[r²SCAN+rVV10] Si(100)-(2×1):H with one H per dimer atom, etch step (*Si)2(*SiH)SiH + H2O2(g) → (*Si)(*SiH)SiH(OH) + *Si(OH) (H2O2 breaking the Si-Si back bond; doped with As; As in place of a subsurface Si, two bonds from the site), 1.18 nm² cell (remark: for very heavy doping, and the dopant's effect is uncertain by about 0.1 eV; its k-points omit Γ, so the gap may be too wide; other bonds change too): highest occupied eigenvalue of the reacted slab, referenced to the vacuum level, with no gas-phase products present = -3.27 eV, vacuum-aligned lowest unoccupied level of the product slab, free of gaseous products = -3.16 eV
[r²SCAN] wurtzite AlN (P63mc), Hf on Al's site next to O on N's site, charge -2, C1 symmetry, atom: the defect's O, with 3 Al and 1 Hf as neighbours: Einstein wavenumber ν̃_E in the stiffest direction with the remaining atoms held fixed = 674 cm^-1, Einstein-oscillator wavenumber ν̃_E for one atom vibrating along its second-stiffest axis in an otherwise rigid lattice = 624 cm^-1, Einstein wavenumber along the softest principal axis (all other atoms fixed) = 388 cm^-1, largest wavenumber from the one-atom partial Hessian (rest of the 72-site supercell frozen, one k-point) = 676 cm^-1
[r²SCAN on r²SCAN+rVV10 geometries] hydroxylated (001) face of monoclinic-phase HfO₂ bearing 7.6 bridging OH groups per square nanometer, surface Hf atom (bonded to 6 O, and to O of the adsorbate; 1.1 Å below the adsorbate-free surface's top heavy atom) beside intact adsorbed H2O, coverage 0.95 per nm²: ground-state QTAIM charge of Hf = 2.65 e, Bader atomic charge q(Hf) in the core-hole final state, hole charge counted = 2.80 e
[r²SCAN+rVV10] unsupported 8-cation-layer (011) slab cleaved from ferroelectric o-Hf₀.₅Zr₀.₅O₂ (Pca21), polar axis c, Hf and Zr in alternate planes, with 3 × (O replaced by 2 F) on each face per 37 Å² cell (remark: not checked against measurements; the k-mesh can miss a band edge): electron affinity (negative polarization face) = 5.02 eV, computed energy gap (counting any surface states) = 4.3 eV
[r²SCAN] InGaZnO₄ (amorphous, quench rate = 270 K/ps), O atom (bonded to 1 Ga and 3 Zn; 2.89 Å from the defect) at an O vacancy (charge +2; the missing O was bonded to 1 In, 1 Ga and 1 Zn; nearest metals Zn at 1.9 Å, In at 2.2 Å, Zn at 2.5 Å, Ga at 3.1 Å and Zn at 3.4 Å) (remark: such values missed their lab check; a learned potential made the glass; includes a lasting rearrangement of the glass): ¹⁷O quadrupolar coupling constant C_Q = 1.97 MHz, EFG asymmetry parameter η = 0.47
[r²SCAN] amorphous indium gallium oxide with an atomic In:Ga ratio of 2:1, O atom (bonded to 3 In at 1.99 to 2.16 Å), defect-free, quenched sample 5 (remark: such values missed their lab check; a learned potential made the glass): ¹⁷O quadrupolar coupling constant C_Q = 4.57 MHz, EFG asymmetry parameter η = 0.47
[RPBE] body-centered cubic niobium, W(Nb) (remark: the same calculation in PBEsol missed its lab check): one third of the trace of the isotropic elastic dipole tensor, Tr(P)/3 (positive if the defect expands the lattice) = -2.6 eV
[RPBE ΔSCF on r²SCAN+rVV10 geometries] NiSi(010) (clean surface, Pnma indexing, b = shortest axis), S atom (in F2S; bonded to 2 F, and to Ni of the surface) of reacted SF4 (split into F2S (on Ni) and 2 × F (on Si)), coverage 0.89 per nm² (remark: its lab check passed, but had no case like this; the thin slab distorts; the surface is metastable, as it has a lower form; other products may be lower): S 2p3/2 core-level binding energy (CLBE, Fermi-level reference, aligned to one measured peak) = 164.77 eV
[harmonic transition-state theory on RPBE//rev-vdW-DF2] the reaction Ru(MeCp)2* → Ru(MeCp)* + (MeCp)* on Ru(0001) precovered with 7.5 CO per nm², 1.59 nm² cell (remark: may be too fast, as any rise to the separated fragments isn't counted; the reactant is unbound in this method, so this means little): log10 k_f(200 °C) in s⁻¹ = -1.7, log10 k_f(300 °C) in s⁻¹ = 0.8, log10 k_f(400 °C) in s⁻¹ = 2.6
[PBEsol ΔSCF on r²SCAN+rVV10 geometries] amorphous Si3N4 with 4.3 F and 4.3 NH per nm², O atom (in O2; bonded to O) of reacted O3 (split into O (on N) and O2 (on Si)), coverage 0.86 per nm² (remark: not checked against measurements; one small patch, and a learned potential made the glass; the surface is metastable, as it has a lower form; other products may be lower; less sure, as electrons probably drifted into a level that the hole pulls down): core-level O 1s binding-energy shift relative to O bonded to 2 O in gaseous O₃ = -10.47 eV
[PBEsol on rescaled r²SCAN geometries] titanium dioxide (P4₂/mnm, No. 136), decohesion between adjacent (001) planes, rutile-type structure, with a stepped cut in a cell of 4.60 × 9.19 Å (remark: not checked against measurements; may depend on the slab's thickness): relaxed work of separation W_sep for the lowest-energy structure found with r2SCAN (both surfaces combined) = 2.73 J/m2
[r²SCAN+rVV10] hydroxylated β-Ga₂O₃(010) surface (5.8 terminal OH nm⁻², 5.8 bridging OH nm⁻²), reaction O-GaEt2* + O3 → O-GaEt(CH2CH2-OOOH)* (oxidant's insertion; following O-H* + GaEt3 → O-GaEt2* + C2H6; the grafted Ga is bonded to one O and one OH of the surface), 1.37 nm² cell: net Bader charge of the reacting C atom at the saddle point = -0.11 e, net Bader charge of the reacting H atom at the saddle point = 0.33 e
[r²SCAN+rVV10] (0001)-oriented SiO₂ in the α-quartz phase with an uncovered, siloxane-bridged surface, reaction GaMe3 → GaMe2* + Me* (dissociative adsorption), 1.44 nm² cell (remark: this method missed its lab check on barriers; may be largely strain): E_act (adsorbed reactants → TS) = 2.98 eV, ΔE_TS (vs. separated reactants) = 2.48 eV, overall barrier E_b (biggest climb from any state to a downstream state in the energy diagram) = 2.98 eV
[ωB97X-D3(BJ)] the transition state of the gas-phase ligand exchange IrH3F3 + AlH3 → IrH4F2 + AlH2F, quartet path: interatomic distance R(Ir-F) of the cleaving bond = 2.23 Å, MBO(Ir–F) for the breaking bond = 0.17, interatomic distance R(Al-H) of the cleaving bond = 1.61 Å, MBO(Al–H) for the breaking bond = 0.86, length of the developing iridium–hydrogen bond = 2.80 Å, BO_Mayer(Ir–H) of the forming bond = 0.09
[LC-ωPBE-D3(BJ)/SMD//B3LYP-D4] Si–As bond breaking in the As-doped Si model cluster SiH₂(OH)–AsH₂ by NH₂O⁻ in water, 3 further explicit waters, etchant at 1 mol/L, associative path (remark: this method missed its lab check; in ωB97M-V/SMD it lies below a neighboring minimum, so is no barrier from that side): Gibbs free energy of TS2 (Si–As bond cleavage) relative to the separated reactants at 25 °C = -2.5 kJ/mol
[r²SCAN-D4/SMD//B3LYP-D4 with 12 explicit outer waters] aqueous equilibrium [Cu(NO3)2(H2O)2]⁻ + NO3⁻ ⇌ [Cu(NO3)3(H2O)]²⁻ + H2O, ligand, in any protonation state: nitrate (remark: the same calculation in ωB97M-V/SMD missed its lab check; the method's mean absolute error on like measurements is 2.9 log units): log10 of the stability constant at 25 °C = 0.8
[GGA-PBEsol] single Co adatom on the Mo(110) surface whose outermost layer is one-quarter Zn (remark: not checked against measurements; the added element's arrangement is assumed): ΔE_hop, easy direction = 0.905 eV, adatom–surface atom exchange barrier, E_ex = 0.744 eV
[TASK on r²SCAN geometries] Mg-doped InAlP₂ (P-4m2, 3.12% of In sites substituted, 3.4×10²⁰ cm⁻³), ordered alloy, periodic array of neutral dopants, at the undoped r2SCAN lattice, no spin-orbit coupling (remark: the same calculation in HSE06 missed its lab check): hole Drude effective mass = 0.604 m_0, bare plasma frequency ω_p = 0.881 eV
[LAK on r²SCAN geometries] InP (F-43m) with As on 6.25% of the P sites (1.2×10²¹ cm⁻³), periodic array of neutral dopants, at the undoped r2SCAN+rVV10 lattice, no spin-orbit coupling (remark: not checked against measurements): VBM shift upon doping, with host-core alignment = 0.035 eV, Bloch character retained by the valence band edge = 99 %, proportion of the VBM wavefunction residing on As = 6.0 %, doping-induced conduction band edge shift (aligned at the host cores) = 0.003 eV, spectral weight retained by the conduction band edge = 100 %, CBM weight on As = 2.7 %
[detailed balance with unit sticking on RPBE//rev-vdW-DF2] AlF₂I adsorbate on NiAl(100), Al-terminated (remark: the same calculation in rev-vdW-DF2 missed its lab check on binding energies): log10 of the rate constant for desorption in s⁻¹ at 200 °C = -4.7, log10 of the rate constant for desorption in s⁻¹ at 300 °C = -0.9, log10 of the rate constant for desorption in s⁻¹ at 400 °C = 1.7
[r²SCAN] amorphous gallium zinc oxide with an atomic Ga:Zn ratio of 1:2, Ga atom (neighbours O at 1.84, 1.88 and 1.91 Å; H at 1.54 Å; nearest metal Zn at 2.79 Å; 1.54 Å from the defect) at an O vacancy holding one H (charge -1; as H on metal; the missing O was bonded to 3 Ga; nearest metals Ga at 1.5 Å, Ga at 1.9 Å, Ga at 2.0 Å, Zn at 2.5 Å and Zn at 3.4 Å) (remark: not checked against measurements; a learned potential made the glass; it may ionize in a larger cell; metals trap two of the electrons, and in HSE06 such forms are almost never as stable as charge +1; without the cell's charged background, about 0.2 eV higher per unit of positive charge; with the core hole its sign may differ): ΔE_B(Ga 1s, initial state) with respect to the pristine-film Ga average = -0.32 eV, initial-state Ga 1s core-level shift (CLS) from the same atom's binding energy in the pristine structure = -0.67 eV
[r²SCAN on HSE06 geometries] germanium-I, Mn(Ge), at the measured lattice, charge -2, spin 5/2, about Td symmetry, nucleus: Ge with 3 Ge at 2.43 to 2.44 Å and 1 Mn at 2.46 Å, 2.46 Å from the atom with the most spin, mean of 4 alike (remark: the isotropic part lacks core polarization): isotropic hyperfine coupling A_iso of the ⁷³Ge nucleus = 2.89 MHz, anisotropic ⁷³Ge hyperfine coupling constant b (A∥ = a + 2b) = 0.20 MHz
[r²SCAN+rVV10] a-SiCN:H with 21 at.% H (modeled as Si₄₆N₃₂C₂₆H₂₈), reaction Si-H + H2 → Si-H + H2 of one molecule with one Si-H bond, at one 1.49 Å bond picked for a low transition state, with the attacked Si bonded to 1 H, 1 N and 2 C, and the leaving H to 1 Si (remark: the glass is a bond-switching model; this glass's gap and easiest reactions may be those of defects; an exchange, so it measures only a rearrangement of the glass): change in zero-point energy on reaction, from the free gas and the empty glass to the reacted glass and the free by-product = 0.00 eV
[GGA-PBEsol] La migration along the fcc Rh Σ11 (113)[11̄0] symmetric tilt GB (remark: the same calculation in r2SCAN missed its lab check): relative energy of substitutional La, referenced to the most stable La state there = 0.68 eV, energy of the La–vacancy complex on Rh sites above the most stable La configuration there = 0.00 eV